With HISS, we obtain for Ag4Zn3 (P6/mmm) a density of states within about 0.4 eV of the Fermi level of 0.291 states/eV per atom.
With vdW-DF-C09, we obtain for Cl_Se (site 2 of 2) in IrLa4SSe2 (P2/m) (on 1 of 8 sublattice sites) a density of states within about 0.4 eV of the Fermi level of 0.714 states/eV per atom.
Calculations on Mn_Mo in cubic BaMoO3 (on 1 of 8 sublattice sites) with EV93 yield a density of states within about 0.4 eV of the Fermi level of 0.374 states/eV per atom, a net spin moment of the cell of 6.709 μB and a largest spin moment on one atom of 4.251 μB.
Calculations on v_Nb (q = 0) (site 2 of 2) in Ca2Nb3O8 (C2/m) (supercell of 26 atoms) with r2SCAN (remark: doubtful: a missing or small moment may come from starting with too little spin, or none) yield a density of states within about 0.4 eV of the Fermi level of 0.098 states/eV per atom.
Calculations on a neutral H interstitial in MgIn4Ga4 (I4/mmm) (27-atom cell) with r2SCAN+SOC yield a density of states within about 0.4 eV of the Fermi level of 0.375 states/eV per atom.
With HSE06, we obtain for v_Ir (q = 0) (site 2 of 3) in Ir4Sn3Sr2Zn (P-4m2) (supercell of 30 atoms) a density of states within about 0.4 eV of the Fermi level of 0.378 states/eV per atom.
Calculations on F_P in MoP (P-6m2) (25% F-doped) with HSE06 yield a density of states within about 0.4 eV of the Fermi level of 0.349 states/eV per atom.
With HSE06, we obtain for v_Pd (q = 0) in Pd3Rh (Pm-3m) (supercell of 32 atoms) a density of states within about 0.4 eV of the Fermi level of 1.031 states/eV per atom.
With PBEsol, we obtain for CoIn8Y2 (Cmmm) a density of states within about 0.4 eV of the Fermi level of 0.406 states/eV per atom.
With r2SCAN, we obtain for Ga_Ge (4-fold site) in AgCu4Ge3La2 (P-4m2) (on 1 of 12 sublattice sites) a density of states within about 0.4 eV of the Fermi level of 0.398 states/eV per atom.
Calculations on Ba substituting for Sr in SrLaCu2As2 (P-3m1) (1 in 4) with BLYP yield a density of states within about 0.4 eV of the Fermi level of 0.365 states/eV per atom.
With MS1, we obtain for N_O in LaO3Ti (R-3c) (on 1 of 18 sublattice sites) a density of states within about 0.4 eV of the Fermi level of 0.428 states/eV per atom.
With r2SCAN, we obtain for v_Pd (q = 0) (site 2 of 4) in Nb2Pd9Zn (P4/mmm) (supercell of 24 atoms) (remark: doubtful: the average over energy may be far from the value at the Fermi level itself, and can even change the other way) a density of states within about 0.4 eV of the Fermi level of 0.484 states/eV per atom.
With PBEsol, we obtain for a neutral Fe-on-Pt antisite in Fe2Pt (Fd-3m) (24-atom cell) a density of states within about 0.4 eV of the Fermi level of 0.921 states/eV per atom, a spin polarisation near the Fermi level of -3.13 %, a net spin moment of the cell of 41 μB and a largest spin moment on one atom of 2.793 μB.
With PBEsol, we obtain for v_Zn (q = 0) in Ni9SbZn2 (P4/mmm) (supercell of 48 atoms) a density of states within about 0.4 eV of the Fermi level of 1.119 states/eV per atom, a spin polarisation near the Fermi level of -31.33 %, a net spin moment of the cell of 10.7 μB and a largest spin moment on one atom of 0.544 μB.
Calculations on S_P (next to 1 P and 3 Pd) in AuP8Pd3 (R-3) (12.5% S-doped) with HSE06 yield a density of states within about 0.4 eV of the Fermi level of 0.298 states/eV per atom.